formula & case & method & remark & result \\
\hline
amorphous Ga-Zn oxide (Ga:Zn = 1:1) & Zn atom (bonded to 5 O; to 4 O without the defect; 2.50 Å from the defect) at interstitial H (charge +1; as a hydroxyl; nearest metals Zn at 2.5 Å, Ga at 2.5 Å, Zn at 2.5 Å, Zn at 2.6 Å and Ga at 2.8 Å) & r2SCAN meta-GGA & not checked against measurements; a learned potential made the glass; includes a lasting rearrangement of the glass; without the cell's charged background, about 0.2 eV higher per unit of positive charge; with the core hole its sign may differ & initial-state Zn 1s core-level binding energy shift relative to the Zn average in the defect-free film 0.32 eV; initial-state zinc 1s core-electron binding energy minus that of the same atom without the defect 0.28 eV \\
a-In–Ga–Zn–O with cation ratio In:Ga:Zn = 5:1:6 & Zn atom (bonded to 4 O; 3.09 Å from the defect) at an O vacancy holding two H (charge +2; as one H on metal and a hydroxyl; the missing O was bonded to 2 In and 1 Ga; nearest metals Ga at 1.8 Å, In at 2.3 Å, In at 2.4 Å, Zn at 3.4 Å and Zn at 3.7 Å) & r2SCAN meta-GGA & not checked against measurements; a learned potential made the glass; without the cell's charged background, about 0.2 eV higher per unit of positive charge; with the core hole its sign may differ & initial-state Zn 1s core-level binding energy shift relative to the Zn average in the defect-free film 0.26 eV; initial-state zinc 1s core-electron binding energy minus that of the same atom without the defect 0.04 eV \\
amorphous oxide of In and Zn in the atomic ratio 1:5 & Zn atom (bonded to 4 O; 2.31 Å from the defect) at an O vacancy holding one H (charge +1; as H on metal; the missing O was bonded to 4 Zn; nearest metals Zn at 1.9 Å, Zn at 2.0 Å, Zn at 2.2 Å, Zn at 2.3 Å and Zn at 2.7 Å) & r2SCAN meta-GGA & not checked against measurements; a learned potential made the glass; without the cell's charged background, about 0.2 eV higher per unit of positive charge; with the core hole its sign may differ & initial-state Zn 1s core-level binding energy shift relative to the Zn average in the defect-free film 0.41 eV; initial-state zinc 1s core-electron binding energy minus that of the same atom without the defect 0.47 eV \\
amorphous In-Zn oxide (In:Zn = 1:2) & Zn atom (neighbours O at 1.89, 1.92, 1.99 and 2.03 Å; nearest metal Zn at 2.68 Å; 2.38 Å from the defect) at interstitial H (charge +1; as a hydroxyl; nearest metals Zn at 2.4 Å, Zn at 2.4 Å, Zn at 2.5 Å, Zn at 2.6 Å and In at 2.6 Å) & r2SCAN meta-GGA & not checked against measurements; a learned potential made the glass; without the cell's charged background, about 0.2 eV higher per unit of positive charge; with the core hole its sign may differ & initial-state Zn 1s core-level binding energy shift relative to the Zn average in the defect-free film 0.47 eV; initial-state zinc 1s core-electron binding energy minus that of the same atom without the defect 0.41 eV \\
amorphous oxide of Ga and Zn in the atomic ratio 1:2 & Zn atom (bonded to 4 O; 3.98 Å from the defect) at an O vacancy holding one H (charge +1; as H on metal; the missing O was bonded to 4 Zn; nearest metals Zn at 1.7 Å, Zn at 1.9 Å, Zn at 2.1 Å, Zn at 2.4 Å and Zn at 3.4 Å) & r2SCAN meta-GGA & not checked against measurements; a learned potential made the glass; without the cell's charged background, about 0.2 eV higher per unit of positive charge; with the core hole its sign may differ & initial-state Zn 1s core-level binding energy shift relative to the Zn average in the defect-free film 0.30 eV; initial-state zinc 1s core-electron binding energy minus that of the same atom without the defect 0.13 eV \\
amorphous oxide of In and Zn in the atomic ratio 2:1 & Zn atom (bonded to 4 O; 2.14 Å from the defect) at interstitial H (charge -1; as a hydroxyl; nearest metals Zn at 2.1 Å, Zn at 2.4 Å, In at 2.7 Å, In at 2.8 Å and In at 2.9 Å) & r2SCAN meta-GGA & not checked against measurements; a learned potential made the glass; it may ionize in a larger cell; metals trap two of the electrons, and in HSE06 such forms are almost never as stable as charge +1; without the cell's charged background, about 0.2 eV higher per unit of positive charge; with the core hole its sign may differ & initial-state Zn 1s core-level binding energy shift relative to the Zn average in the defect-free film 0.17 eV; initial-state zinc 1s core-electron binding energy minus that of the same atom without the defect 0.13 eV \\
a-In–Ga–Zn–O with cation ratio In:Ga:Zn = 3:1:1 & Zn atom (neighbours O at 1.95, 1.97, 2.03 and 2.07 Å; nearest metal In at 3.10 Å), pristine, quenched model 5 & r2SCAN meta-GGA & not checked against measurements; a learned potential made the glass & initial-state Zn 1s core-level binding energy shift relative to the Zn average in the defect-free film 0.13 eV \\
a-In–Ga–Zn–O with cation ratio In:Ga:Zn = 5:1:3 & Zn atom (neighbours O at 1.98, 2.02 and 2.04 Å; H at 1.70 Å; nearest metal Zn at 2.92 Å; 1.7 Å from the defect) at an O vacancy holding one H (charge +1; as H on metal; the missing O was bonded to 2 In and 2 Zn; nearest metals In at 1.9 Å, Zn at 2.0 Å, Zn at 2.4 Å, In at 2.6 Å and Ga at 3.5 Å) & r2SCAN meta-GGA & not checked against measurements; a learned potential made the glass; without the cell's charged background, about 0.2 eV higher per unit of positive charge; with the core hole its sign may differ & initial-state Zn 1s core-level binding energy shift relative to the Zn average in the defect-free film 1.00 eV; initial-state zinc 1s core-electron binding energy minus that of the same atom without the defect 0.66 eV \\